DFT results

| Crystal | Symmetry | Method | Result | measured |
|---|---|---|---|---|
| CsCuAlF<sub>6</sub> | C2 | r2SCAN+rVV10 | formation energy per atom -3.05 eV atom⁻¹ | - |
| YZrSn2 | Pm | HSE03 | DOS within ~0.4 eV of E<sub>F</sub> 0.386 states/eV per atom | - |
| ZnN<sub>6</sub> | C2 | PET-OMat-S (machine-learned potential) | formation energy per atom 0.29 eV atom⁻¹ | ZnN6 (phase not stated): formation enthalpy = 52 kcal/mol (298.15 K) |
| MgZn<sub>2</sub>SeTe<sub>2</sub> | P3m1 | PET-OMAD-S (machine-learned potential) | G<sub>VRH</sub> 18.83 GPa; polycrystalline Young's modulus (Hill) 49.75 GPa; C<sub>11</sub> 73.56 GPa; C<sub>12</sub> 32.42 GPa; C<sub>13</sub> 29.07 GPa; C<sub>33</sub> 88.68 GPa | - |